CuMnRhSe4 [Imma] by r2SCAN + SOC -> Mn orbital magnetic moment (spin quantization axis along a) 0.019 μB, local orbital moment on Mn for spin quantisation along the c axis 0.026 μB
TiV2O4 [Fd-3m, no. 227] by r2SCAN + SOC -> MAE/V 0.058 MJ/m³, MAE 0.014 meV per magnetic atom
Ir2FeGa [P4/mmm] by r2SCAN + SOC -> local orbital moment on Ir for spin quantisation along the c axis 0.058 μB, local orbital moment on Fe for spin quantisation along the c axis 0.061 μB, Ir orbital magnetic moment (spin quantization axis along a) 0.060 μB, Fe orbital magnetic moment (spin quantization axis along a) 0.081 μB
Na2ZrSnSe4 [P2/m, no. 10] by r2SCAN+rVV10 -> daylight transmittance of a 10 nm film 62 %
Cu2GeO3 [Cc, no. 9], p-type carriers by HSE06 + SOC -> thermoelectric power (TEP) at 600 K with doping of 1e+18 per cubic centimetre 764 μV K⁻¹, thermoelectric power (TEP) at 600 K with doping of 1e+19 per cubic centimetre 566 μV K⁻¹, thermoelectric power (TEP) at 600 K with doping of 1e+20 per cubic centimetre 367 μV K⁻¹, thermoelectric power (TEP) at 600 K with doping of 1e+21 per cubic centimetre 173 μV K⁻¹
BaLa2O4 [Fd-3m, no. 227], vanadium atom occupying a lanthanum lattice site by r2SCAN with HSE06 band edges (remark: further charges may be stable) -> (−1/−2) thermodynamic transition level above the valence band edge 4.46 eV, (−1/−2) thermodynamic transition level below the conduction band edge 0.38 eV, (−2/−3) thermodynamic transition level above the valence band edge 4.76 eV, (−2/−3) thermodynamic transition level below the conduction band edge 0.07 eV
LaAgTeS [R-3m, no. 166], negative charge carriers (e⁻) by HSE06 + SOC -> peak relaxation-time-normalized power factor at room temperature 13 ×10¹⁰ W/(m K² s), peak relaxation-time-normalized power factor at 600 K 32 ×10¹⁰ W/(m K² s), peak relaxation-time-normalized power factor at 900 K 48 ×10¹⁰ W/(m K² s)
tetragonal CaO2(001) on anti-PbCl2-type Cs2S(100) by r2SCAN+rVV10 with HSE06 band edges (remark: this method missed its lab check) -> conduction band step from the substrate to the film 0.10 eV
Ca3Pt2Zn4 [C2/m] by DFT-r2SCAN -> electric field gradient V_zz at Pt -16.8 ×10²¹ V/m², EFG asymmetry parameter η at the Pt site 0.40
Sr5P3F [P63/mcm], electrons by HSE06 + SOC -> peak relaxation-time-normalized power factor at room temperature 15 ×10¹⁰ W/(m K² s), peak relaxation-time-normalized power factor at 600 K 26 ×10¹⁰ W/(m K² s), peak relaxation-time-normalized power factor at 900 K 37 ×10¹⁰ W/(m K² s)
WFe2Ni2 [C2/m] by r2SCAN + SOC -> W orbital moment for magnetization along [1 0 0.94] 0.032 μB, Fe orbital moment for magnetization along [1 0 0.94] 0.059 μB, Ni orbital moment for magnetization along [1 0 0.94] 0.028 μB, W orbital moment for magnetization along [0.03 0 1] 0.017 μB, Fe orbital moment for magnetization along [0.03 0 1] 0.065 μB, Ni orbital moment for magnetization along [0.03 0 1] 0.027 μB
YMg4Pt [Pmma, no. 51] by DFT-r2SCAN -> electric field gradient V_zz at Pt -7.70 ×10²¹ V/m², EFG asymmetry parameter η at the Pt site 0.60
CdZn2Te3 [Cc, no. 9] by r2SCAN+rVV10 and r2SCAN -> h⁺ polaron eff. mass 0.57 m_e
MgCrF5 [P21/c] by r2SCAN + SOC -> Cr orbital moment for magnetization along [−0.16 0 1] -0.024 μB, Cr orbital moment for magnetization along [1 0 0.29] -0.027 μB
AuIn2 [C2/m] by DFT-r2SCAN -> electric field gradient V_zz at Au -9.45 ×10²¹ V/m², EFG asymmetry parameter η at the Au site 0.68, modulus of the gold nuclear quadrupole coupling e²Qq/h 125 MHz, frequency of the uppermost Au NQR line 67.1 MHz
ZrMnCoSi2 [I-4m2, no. 119] by r2SCAN + SOC -> local orbital moment on Zr for spin quantisation along the c axis 0.001 μB, local orbital moment on Mn for spin quantisation along the c axis 0.023 μB, Zr orbital magnetic moment (spin quantization axis along a) 0.004 μB, Mn orbital magnetic moment (spin quantization axis along a) 0.025 μB
chalcopyrite AgAlTe2(110) on cubic PbSe(110) by r2SCAN+rVV10 with HSE06 band edges (remark: this method missed its lab check) -> conduction band step from the substrate to the film 1.58 eV
BaSm2PtO5 [P4/mbm, no. 127], barium-on-platinum antisite, at the chemical potential limit most favorable to the defect by r2SCAN with HSE06 band edges -> defect formation energy E^f for a mid-gap Fermi level 3.12 eV
antifluorite K2IrBr6 by r2SCAN+rVV10 -> magnitude of the Ir spin magnetic moment with spin-orbit coupling 0.13 μB, net spin magnetisation including spin-orbit coupling 0.25 μB per formula unit
CaLaB [Cmcm, no. 63] by DFT-r2SCAN -> magnetic moment per atom 0.00 Bohr magnetons per atom
Ba2Nb2O7 [Cmc21], interstitial Nb by r2SCAN with HSE06 band edges (remark: further charges may be stable) -> zero-phonon line for hole capture in charge state +4 3.68 eV, Franck–Condon relaxation energy on hole trapping by the +4 charge state 0.37 eV, avg. phonon energy (h⁺ capture at q = +4) 80 meV, luminescence band maximum for radiative capture of a hole by the defect with charge +4 3.31 eV, emission bandwidth at room temperature for hole capture by a center of charge +4 0.42 eV
Ru2TiGe [Fm-3m], electrons by HSE06 + SOC -> thermoelectric power (TEP) at 900 K with doping of 1e+18 per cubic centimetre 179 μV K⁻¹, thermoelectric power (TEP) at 900 K with doping of 1e+19 per cubic centimetre -457 μV K⁻¹, thermoelectric power (TEP) at 900 K with doping of 1e+20 per cubic centimetre -415 μV K⁻¹, thermoelectric power (TEP) at 900 K with doping of 1e+21 per cubic centimetre -241 μV K⁻¹
melt-quenched amorphous La2O3, carbon atom occupying a lanthanum site, site-averaged by DFT-HSE06 (remark: this method missed its lab check; a learned potential made the glass) -> E_t − E_V, vertical transition 0 → +1 1.38 eV, vertical trap depth below the conduction band edge for q = 0 → +1 3.42 eV, E_t − E_V, vertical transition -1 → 0 0.27 eV, vertical trap depth below the conduction band edge for q = -1 → 0 4.48 eV
Ba4Pt2Ga3 [C2/m, no. 12] by DFT-r2SCAN -> electric field gradient V_zz at Pt 20.6 ×10²¹ V/m², EFG asymmetry parameter η at the Pt site 0.04